Simulation summary

r²SCAN gives the F-43m GaAs host with lead incorporated at 3.12% of the gallium lattice positions (6.9×10²⁰ cm⁻³) (host at its undoped r2SCAN lattice constants, with an ordered array of neutral impurities) (remark: not checked against measurements) a computed change in the band gap from the dopants' lattice strain alone of -0.121 eV.
r²SCAN gives F-43m GaAs with [Zr_Ga] = 1.4×10²¹ cm⁻³ (6.25% of Ga sites) (host at its undoped r2SCAN lattice constants, with an ordered array of neutral impurities) (remark: not checked against measurements) a computed change in the band gap from the dopants' lattice strain alone of -0.157 eV.